DFT results

Cs3IO5 (P4/nmm), (001) surface
functional: DFT-r2SCAN
E_surf: 0.32 J/m2

Hf6NiAl2(20-21) (#189), spin-unpolarized
functional: DFT-r2SCAN
E_surf: 2.10 J/m2

BiCd4O(BO3)3 (Cm), (010) surface
functional: DFT-r2SCAN
E_surf: 1.60 J/m2

Ba3InRu2O9 (P63/mmc), (10-10) surface
functional: DFT-r2SCAN
E_surf: 0.95 J/m2

NbBr4(100) (#12)
functional: r2SCAN+rVV10
E_surf: 0.14 J/m2

Ca4CdSe5(11-20) (#160)
functional: DFT-r2SCAN
E_surf: 0.45 J/m2

ordered Cd0.75Zn0.25Se(310) (#215)
functional: r2SCAN+rVV10
remark: perhaps lowered by a distortion
E_surf: 0.62 J/m2

TlLaS2(0001) (#166)
functional: DFT-r2SCAN
E_surf: 0.17 J/m2

Sr2ZnGe2OS6(211) (#113)
functional: r2SCAN+rVV10
E_surf: 0.68 J/m2

ThCr2Si2C (P4/mmm), (102) surface
functional: DFT-PBEsol
E_surf: 2.19 J/m2

Bi4MgO9(11-2) (#13)
functional: DFT-r2SCAN
E_surf: 0.69 J/m2

MgCdSeS(11-20) (#156)
functional: r2SCAN+rVV10
E_surf: 0.53 J/m2

Mg2SCl2(0001) (#164)
functional: DFT-r2SCAN
E_surf: 0.02 J/m2

Ag3Hg2In3Te8(001) (#81)
functional: r2SCAN+rVV10
E_surf: 0.24 J/m2

MnCo5Ga4(111) (#123)
functional: DFT-r2SCAN
E_surf: 1.87 J/m2

Sc5SbSe4(105) (#71)
functional: DFT-r2SCAN
E_surf: 0.45 J/m2

C6O3N6(011) (#19)
functional: r2SCAN+rVV10
remark: perhaps lowered by a distortion
E_surf: 0.09 J/m2

La5SbTe4(100) (#87)
functional: r2SCAN+rVV10
E_surf: 0.78 J/m2

BaAg3Al5 (Cmcm), (113) surface
functional: DFT-r2SCAN
E_surf: 0.89 J/m2

Nb3Si2 (P4/mbm), (201) surface
functional: DFT-r2SCAN
E_surf: 2.18 J/m2

Ag8Se(110) (#139)
functional: r2SCAN+rVV10
E_surf: 1.03 J/m2

PdIn3Sn4(112) (#139)
functional: r2SCAN+rVV10
remark: perhaps lowered by a distortion
E_surf: 0.27 J/m2

Ca3SbBO3(10-12) (#194)
functional: r2SCAN+rVV10
E_surf: 1.10 J/m2

Ni2Ge3O8(100) (#12)
functional: r2SCAN+U
E_surf: 0.69 J/m2

Ga3AsTeSe2(20-1) (#8)
functional: r2SCAN+rVV10
remark: may be polar
E_surf: 0.59 J/m2

KHg(OCN)3 (Pnma), (110) surface
functional: DFT-r2SCAN
remark: perhaps lowered by a distortion
E_surf: 0.15 J/m2

iridarsenite (IrAs2), (010)-oriented surface
functional: DFT-r2SCAN
E_surf: 1.50 J/m2

BaSr3Bi2O(110) (#107)
functional: r2SCAN+rVV10
E_surf: 0.71 J/m2

tetragonal YOF(001)
functional: DFT-r2SCAN
E_surf: 1.01 J/m2

NiAuGe2 (P-3m1), (20-21) surface, no spin
functional: DFT-r2SCAN
E_surf: 1.00 J/m2

LiSbO3(010) (#52)
functional: DFT-r2SCAN
E_surf: 1.32 J/m2

Y2Rh3Ga5(010) (#72)
functional: DFT-r2SCAN
E_surf: 1.43 J/m2